{"formula": "adsorbed O atom on the Si-terminated Mo3Si(110) surface precovered with 11.1 C atoms/nm²", "case": "1.35 nm² cell", "xc": "rev-vdW-DF2", "remark": "this method missed its lab check on clean surfaces; the surface itself rearranges; the layer rearranges into a lower form than its reference; may include a further rebuilding of the surface", "formation energy (against H2O(g) and H2(g)) [eV]": -0.91, "change in adsorption energy from the clean surface (positive if weaker) [eV]": -0.25}